Calculations on an O atom (of a hydroxyl; neighbours Ga at 1.89 Å (which has 4 O), Zn at 2.15 Å (4 O), Zn at 2.15 Å (5 O); H at 0.977 Å; 0.98 Å from the defect) at interstitial H (charge +1; as a hydroxyl; nearest metals Ga at 2.3 Å, Zn at 2.6 Å, Zn at 2.6 Å, Ga at 3.1 Å and Zn at 3.1 Å) in non-crystalline Ga-Zn oxide of metal composition Ga:Zn = 2:1 with r2SCAN with half a core hole (remark: such values missed their lab check; a learned potential made the glass) yield a change in oxygen K-edge X-ray absorption onset energy from that of the same atom without the defect of 2.19 eV and an O K-edge XANES centroid shift (same atom, with defect minus without) of 1.07 eV.
With LAK with a full core hole on r2SCAN geometries, we obtain for an O atom (of a hydroxyl; neighbours Ga at 1.88 Å (which has 4 O), In at 2.11 Å (4 O); H at 1.005 Å; 1.0 Å from the defect) at interstitial H (charge +1; as a hydroxyl; nearest metals Ga at 2.4 Å, Ga at 2.5 Å, In at 2.6 Å, Ga at 2.7 Å and In at 3.0 Å) in amorphous In-Ga-Zn-O (In:Ga:Zn = 1:2:1) (remark: such values missed their lab check; a learned potential made the glass) a change in oxygen K-edge X-ray absorption onset energy from that of the same atom without the defect of 2.13 eV and an O K-edge XANES centroid shift (same atom, with defect minus without) of 1.28 eV.
Calculations on an O atom (of a hydroxyl; neighbours Ga at 1.90 Å (which has 4 O), In at 2.21 Å (6 O); H at 0.976 Å; 0.98 Å from the defect) at interstitial H (charge +1; as a hydroxyl; nearest metals Ga at 2.4 Å, Ga at 2.7 Å, In at 2.8 Å, Ga at 3.1 Å and Ga at 3.4 Å) in amorphous In-Ga-Zn-O (In:Ga:Zn = 3:2:1) with r2SCAN with a full core hole (remark: such values missed their lab check; a learned potential made the glass) yield a change in oxygen K-edge X-ray absorption onset energy from that of the same atom without the defect of 1.71 eV and an O K-edge XANES centroid shift (same atom, with defect minus without) of 0.50 eV.
With r2SCAN with half a core hole, we obtain for an O atom (of a hydroxyl; neighbours In at 2.16 Å (which has 6 O), In at 2.17 Å (5 O), In at 2.33 Å (5 O); H at 0.990 Å; 0.99 Å from the defect) at interstitial H (charge +1; as a hydroxyl; nearest metals In at 2.6 Å, In at 2.6 Å, In at 2.7 Å, Zn at 2.8 Å and Zn at 2.9 Å) in non-crystalline In-Zn oxide of metal composition In:Zn = 2:1 (remark: such values missed their lab check; a learned potential made the glass) a change in oxygen K-edge X-ray absorption onset energy from that of the same atom without the defect of 2.26 eV and an O K-edge XANES centroid shift (same atom, with defect minus without) of 1.48 eV.
Calculations on an O atom (neighbours Ga at 1.81 Å (which has 4 O), Ga at 1.93 Å (5 O), Zn at 1.97 Å (4 O); 2.85 Å from the defect) at an O vacancy (charge +2; the missing O was bonded to 2 Ga and 1 Zn; nearest metals Ga at 1.6 Å, Ga at 2.4 Å, Zn at 2.8 Å, Ga at 3.4 Å and Ga at 3.6 Å) in non-crystalline Ga-Zn oxide of metal composition Ga:Zn = 5:1 with r2SCAN with a full core hole (remark: such values missed their lab check; a learned potential made the glass) yield a change in oxygen K-edge X-ray absorption onset energy from that of the same atom without the defect of 0.30 eV and an O K-edge XANES centroid shift (same atom, with defect minus without) of -0.08 eV.
With r2SCAN with a full core hole, we obtain for an O atom (neighbours Zn at 1.98 Å (which has 4 O), Zn at 2.05 Å (4 O), Zn at 2.05 Å (4 O), In at 2.22 Å (5 O); 2.46 Å from the defect) at an O vacancy (charge +2; the missing O was bonded to 1 In and 3 Zn; nearest metals Zn at 2.2 Å, In at 2.3 Å, Zn at 2.3 Å, Zn at 2.5 Å and Zn at 3.3 Å) in non-crystalline In-Zn oxide of metal composition In:Zn = 1:5 (remark: such values missed their lab check; a learned potential made the glass) a change in oxygen K-edge X-ray absorption onset energy from that of the same atom without the defect of -0.22 eV and an O K-edge XANES centroid shift (same atom, with defect minus without) of -0.30 eV.
With r2SCAN with a full core hole, we obtain for an O atom (of a hydroxyl; neighbours In at 2.18 Å (which has 5 O), In at 2.26 Å (5 O), In at 2.28 Å (5 O); H at 0.999 Å; 1.0 Å from the defect) at interstitial H (charge +1; as a hydroxyl; nearest metals In at 2.5 Å, In at 2.5 Å, Zn at 2.6 Å, In at 2.7 Å and In at 2.7 Å) in low-density a-InGaZnO4 (ρ = 4.75 g/cm³) (remark: such values missed their lab check; a learned potential made the glass) a change in oxygen K-edge X-ray absorption onset energy from that of the same atom without the defect of 1.96 eV and an O K-edge XANES centroid shift (same atom, with defect minus without) of 1.17 eV.
With LAK with a full core hole on r2SCAN geometries, we obtain for an O atom (neighbours Zn at 1.93 Å (which has 4 O), In at 2.05 Å (5 O), In at 2.13 Å (6 O); 3.23 Å from the defect) at an O vacancy (charge +2; the missing O was bonded to 3 Zn; nearest metals Zn at 2.1 Å, Zn at 2.2 Å, Zn at 2.8 Å, Zn at 2.8 Å and Zn at 3.2 Å) in non-crystalline In-Zn oxide of metal composition In:Zn = 1:2 (remark: such values missed their lab check; a learned potential made the glass) a change in oxygen K-edge X-ray absorption onset energy from that of the same atom without the defect of -0.34 eV and an O K-edge XANES centroid shift (same atom, with defect minus without) of 0.02 eV.
With r2SCAN with half a core hole, we obtain for an O atom (of a hydroxyl; neighbours In at 2.16 Å (which has 6 O), In at 2.23 Å (5 O), In at 2.51 Å (6 O); H at 0.988 Å; 0.99 Å from the defect) at interstitial H (charge +1; as a hydroxyl; nearest metals Ga at 2.6 Å, In at 2.6 Å, In at 2.8 Å, In at 3.0 Å and In at 3.3 Å) in amorphous In-Ga-Zn-O (In:Ga:Zn = 4:1:1) (remark: such values missed their lab check; a learned potential made the glass; the structure isn't a minimum in HSE06; includes a lasting rearrangement of the glass) a change in oxygen K-edge X-ray absorption onset energy from that of the same atom without the defect of 1.04 eV and an O K-edge XANES centroid shift (same atom, with defect minus without) of 1.29 eV.
With LAK with a full core hole on r2SCAN geometries, we obtain for an O atom (neighbours Ga at 1.92 Å (which has 4 O), In at 2.15 Å (5 O), Ga at 2.18 Å (5 O), In at 2.19 Å (5 O); 2.5 Å from the defect) at an O vacancy (charge +2; the missing O was bonded to 1 In and 2 Ga; nearest metals In at 2.2 Å, Ga at 2.7 Å, Ga at 2.8 Å, In at 3.3 Å and Ga at 3.5 Å) in amorphous In-Ga-Zn-O (In:Ga:Zn = 1:4:1) (remark: such values missed their lab check; a learned potential made the glass) a change in oxygen K-edge X-ray absorption onset energy from that of the same atom without the defect of -0.68 eV and an O K-edge XANES centroid shift (same atom, with defect minus without) of -0.09 eV.
With r2SCAN with half a core hole, we obtain for an O atom (neighbours Zn at 1.94 Å (which has 4 O), Zn at 1.97 Å (4 O), In at 2.08 Å (5 O), Zn at 2.47 Å (5 O); 3.86 Å from the defect) at an O vacancy (charge +2; the missing O was bonded to 1 In and 3 Zn; nearest metals Zn at 1.9 Å, Zn at 2.1 Å, In at 2.5 Å, Zn at 2.6 Å and Zn at 3.1 Å) in amorphous In-Ga-Zn-O (In:Ga:Zn = 2:1:3) (remark: such values missed their lab check; a learned potential made the glass) a change in oxygen K-edge X-ray absorption onset energy from that of the same atom without the defect of -0.40 eV and an O K-edge XANES centroid shift (same atom, with defect minus without) of -0.09 eV.
With r2SCAN with a full core hole, we obtain for an O atom (neighbours Ga at 1.95 Å (which has 4 O), Zn at 2.05 Å (4 O), Ga at 2.14 Å (3 O), Ga at 2.19 Å (5 O); 2.92 Å from the defect) at an O vacancy (charge 0; the missing O was bonded to 2 Ga and 1 Zn; nearest metals Ga at 1.5 Å, Ga at 1.8 Å, Ga at 3.2 Å, Zn at 3.3 Å and Zn at 3.4 Å) in amorphous In-Ga-Zn-O (In:Ga:Zn = 1:1:2) (remark: such values missed their lab check; a learned potential made the glass; includes a lasting rearrangement of the glass) a change in oxygen K-edge X-ray absorption onset energy from that of the same atom without the defect of -0.11 eV and an O K-edge XANES centroid shift (same atom, with defect minus without) of -0.26 eV.
Calculations on an O atom (of a hydroxyl; neighbours In at 2.10 Å (which has 6 O), In at 2.27 Å (6 O), In at 2.48 Å (7 O); H at 0.973 Å; 0.97 Å from the defect) at interstitial H (charge +1; as a hydroxyl; nearest metals In at 2.4 Å, In at 2.4 Å, In at 2.5 Å, In at 2.7 Å and In at 3.5 Å) in amorphous-phase In2O3 with LAK with a full core hole on r2SCAN geometries (remark: such values missed their lab check; a learned potential made the glass; the structure isn't a minimum in HSE06) yield a change in oxygen K-edge X-ray absorption onset energy from that of the same atom without the defect of 2.15 eV and an O K-edge XANES centroid shift (same atom, with defect minus without) of 0.89 eV.
With r2SCAN with half a core hole, we obtain for an O atom (neighbours Ga at 1.78 Å (which has 4 O), In at 1.97 Å (4 O); 2.92 Å from the defect) at an O vacancy (charge 0; the missing O was bonded to 2 In and 1 Ga; nearest metals In at 1.8 Å, Ga at 1.8 Å, In at 2.5 Å, Ga at 3.6 Å and Ga at 3.6 Å) in non-crystalline In-Ga oxide of metal composition In:Ga = 1:2 (remark: such values missed their lab check; a learned potential made the glass) a change in oxygen K-edge X-ray absorption onset energy from that of the same atom without the defect of -0.34 eV and an O K-edge XANES centroid shift (same atom, with defect minus without) of 0.06 eV.
With LAK with a full core hole on r2SCAN geometries, we obtain for an O atom (neighbours Ga at 1.87 Å (which has 4 O), Zn at 2.00 Å (4 O), Zn at 2.07 Å (4 O), Zn at 2.15 Å (4 O); 3.15 Å from the defect) at an O vacancy (charge +2; the missing O was bonded to 1 In, 1 Ga and 2 Zn; nearest metals Zn at 2.6 Å, In at 2.6 Å, Ga at 2.7 Å, Zn at 2.8 Å and Ga at 3.2 Å) in amorphous In-Ga-Zn oxide (In:Ga:Zn = 1:1:4) (remark: such values missed their lab check; a learned potential made the glass) a change in oxygen K-edge X-ray absorption onset energy from that of the same atom without the defect of 0.22 eV and an O K-edge XANES centroid shift (same atom, with defect minus without) of -0.13 eV.
Calculations on the O atom (of those within 4 Å) whose 1s level changes most at an O vacancy (charge +2) in non-crystalline In-Zn oxide of metal composition In:Zn = 1:1 with LAK with a full core hole on r2SCAN geometries (remark: such values missed their lab check; a learned potential made the glass; some sites aren't minima in HSE06; some sites include a lasting rearrangement of the glass) yield a displacement of the oxygen K-edge absorption threshold energy from the same atom's defect-free value, maximum over 32 sites of 0.70 eV, a 1σ dispersion of the change in onset position of the oxygen K absorption edge over 32 sites of 0.42 eV, an average defect-induced shift in the oxygen K-edge absorption onset over the 9 sites with 2 In and 2 Zn bonded neighbours, each referenced to the same atom without the defect of -0.26 eV, a site-matched ΔE0 of the O K edge onset relative to the pristine host, averaged over 4 sites bonded to 3 In of -0.14 eV, an average defect-induced shift in the oxygen K-edge absorption onset over the 8 sites with 3 In and 1 Zn bonded neighbours, each referenced to the same atom without the defect of -0.18 eV and an average defect-induced shift in the oxygen K-edge absorption onset over the 6 sites with 1 In and 3 Zn bonded neighbours, each referenced to the same atom without the defect of -0.20 eV.
With r2SCAN with half a core hole, we obtain for an O atom (neighbours In at 2.17 Å (which has 6 O), In at 2.18 Å (4 O), In at 2.21 Å (6 O), In at 2.25 Å (5 O); 2.41 Å from the defect) at an O vacancy (charge 0; the missing O was bonded to 4 In; nearest metals In at 1.9 Å, In at 1.9 Å, In at 2.3 Å, In at 2.4 Å and In at 3.8 Å) in non-crystalline In-Zn oxide of metal composition In:Zn = 5:1 (remark: such values missed their lab check; a learned potential made the glass; it may ionize in a larger cell) a change in oxygen K-edge X-ray absorption onset energy from that of the same atom without the defect of -0.71 eV and an O K-edge XANES centroid shift (same atom, with defect minus without) of -0.38 eV.
With r2SCAN with half a core hole, we obtain for an O atom (of a hydroxyl; neighbours Ga at 1.98 Å (which has 4 O), In at 2.24 Å (5 O), In at 2.31 Å (6 O); H at 1.031 Å; 1.03 Å from the defect) at interstitial H (charge +1; as a hydroxyl; nearest metals In at 2.6 Å, In at 2.7 Å, Ga at 2.7 Å, In at 2.8 Å and In at 3.0 Å) in amorphous In-Ga-Zn-O (In:Ga:Zn = 2:1:2) (remark: such values missed their lab check; a learned potential made the glass) a change in oxygen K-edge X-ray absorption onset energy from that of the same atom without the defect of 1.48 eV and an O K-edge XANES centroid shift (same atom, with defect minus without) of 1.54 eV.